Simulation summary

B substituting for C (next to 3 Hf and 3 Zr) in Hf2Zr2C3 [P-1] (1 in 12) was studied in LDA (remark: doubtful: it includes the strain energy of another functional's geometry), where its substitution energy equals 1.21 eV. Within HSE12s, the (001) surface of YRe4Si2 [P42/mnm] (8.2 Å film) is found to have a DOS near EF (about ±0.2 eV) of 0.455 states/eV per atom. Within HSE, the (101) surface plane of Mo3 Nb2 Ta1 [P4/mmm] (6.1 Å film) is found to have a theoretical energy band gap of 0.00 eV. Within SCAN, Cd1 Ge2 O6 Zn1 [R3] is found to have a theoretical energy band gap of 1.83 eV. Within SevenNet-0 (machine-learned potential), silicon incorporated on the indium sublattice (Si_{In}) (site 3 of 3) in In2 Pt3 [P6₃/mmc] (1 in 16) is found to have a substitution energy of -0.16 eV. Within HISS, Ag1 Zn2 Zr3 [P4/mmm] is found to have a DOS near EF (about ±0.4 eV) of 0.505 states/eV per atom. Within r²SCAN, C1 Mg12 Se11 [Cc] (middle pair) (remark: doubtful: the cells may be in different spin or electronic states, so their differences needn't come from the stated change) is found to have a pair binding energy (negative = bound) of -0.760 eV. Within GGA-PBEsol, Hg1 S1 Te1 Zn1 [P4̄m2] is found to have a Voigt–Reuss–Hill shear modulus of 12.51 GPa, an E_Hill of 34.88 GPa, a stiffness matrix element C11 of 85.13 GPa, a stiffness matrix element C12 of 32.31 GPa and a stiffness matrix element C13 of 46.70 GPa. Within PET-MAD-S 1.6 (machine-learned potential), the (001) surface plane of N2 Sn1 [Pa3̄] (5.1 Å film) is found to have a specific surface energy of 1.41 J m⁻². Within r²SCAN, Al1 Ca2 Ni4 Si3 [P4̄m2] is found to have a lattice parameter a of 3.968 Å and a length of lattice vector c of 9.700 Å. Within mBEEF, Sr substituting for La (site 1 of 2) in CaLa5S8 [I-4] (1 in 10) is found to have a DOS near EF (about ±0.4 eV) of 0.553 states/eV per atom. Within HISS, the (001) surface plane of Fe1 Sc4 Te1 [C2/c] (10.1 Å film) is found to have a theoretical energy band gap of 0.00 eV. The (100) surface plane of Al1 Zn1 Zr2 [I4/mmm] (4.3 Å film) was studied in GGA-PBEsol, where its electron work function equals 3.62 eV. Cobalt incorporated on the chromium sublattice (Co_{Cr}) (4-fold site) in Cr5 Cu1 Se8 [I4̄m2] (1 in 10) was studied in LDA (remark: doubtful: it includes the strain energy of another functional's geometry), where its substitution energy equals 0.67 eV. Within HSE06+D3, PdP2S6 [C2] is found to have an atomic volume of 21.1 Å^3/atom. The (010) surface of Sr2PtZn [P21/m] (8.8 Å film) was studied in vdW-DF2, where its electron work function equals 3.24 eV. Within HSE06+D3(BJ), Re1 S4 Ta1 [P1̄] is found to have a DOS near EF (about ±0.4 eV) of 0.111 states/eV per atom. Manganese incorporated on the molybdenum sublattice (Mn_{Mo}) in Mo1 Si1 Ta1 [P6̄2m] (1 in 9) was studied in r2SCAN-L (remark: doubtful: it includes the strain energy of another functional's geometry), where its substitution energy equals 0.10 eV. Within LDA+U, Ba1 Cd1 Cr2 O8 [I4̄m2] is found to have a theoretical energy band gap of 2.06 eV. Te substituting for Se (site 1 of 6) in Cd4GeSe6 [Cc] (1 in 24) was studied in r2SCAN+rVV10, where its theoretical widest band gap in the vicinity of the Fermi level equals 1.099 eV and its theoretical ε(lowest unoccupied) − ε(highest occupied) equals 1.099 eV. Experimentally, undoped Cd4GeSe6 (Cc) has a band gap of 1.77 eV (single crystal, direct, photocurrent quantum yield spectra). A neutral oxygen vacancy defect (Vac_{O}) (site 1 of 3) in langasite Ba₃Fe₃Si₂TaO₁₄ (46-atom cell) was studied in PBEsol+DMFT (remark: not the ground state), where its maximum dynamically screened moment of a d shell in the paramagnetic state equals 4.695 μ_B and its instantaneous d-shell moment (maximum over sites) equals 4.724 μ_B. The (11-20) surface of Sn2Si7C [R3m] (5.8 Å film) was studied in HSE (remark: doubtful: it includes the strain energy of another functional's geometry), where its specific surface energy equals 1.22 J m⁻². Cu2 Mg1 Si2 Sr1 [P3̄m1] was studied in WC, where its DOS near EF (about ±0.4 eV) equals 0.399 states/eV per atom. Palladium incorporated on the iridium sublattice (Pd_{Ir}) in Cu1 Ge2 Ir1 La1 [I4̄m2] (1 in 5) was studied in r²SCAN, where its DOS near EF (about ±0.4 eV) equals 0.568 states/eV per atom.